DFT results

| Crystal | Symmetry | Theory | G [GPa] | Elastic modulus [GPa] |
|---|---|---|---|---|
| CuInAs2O4BrF | P-1, #2 | r²SCAN+rVV10 | 13 | 34 |
| SrTh2SiBi2 | P-3m1, #164 | r²SCAN+rVV10 | 33 | 83 |
| KNi2GaO6 | P-31m, #162 | r²SCAN+U | 32 | 84 |
| AgMg8Cd7Te16 | P1 | DFT (r2SCAN) | 9 | 25 |
| Y4O5Te | P-3m1, #164 | DFT (r2SCAN) | 54 | 142 |
| Bi8Al2CrSi9O36 | P1, #1 | DFT (r2SCAN) | 39 | 94 |
| HgZn17PdTe18 | Pmn21 | DFT (r2SCAN) | 24 | 61 |
| ZrFeSi | Pnma, #62 | DFT-PBEsol | 92 | 237 |